Compound, Symmetry, Functional, Resistivity times mean free path along worst axis [×10⁻¹⁶ Ω m²]
ZnCo3B2, "C2/m, no. 12", r²SCAN, 86.8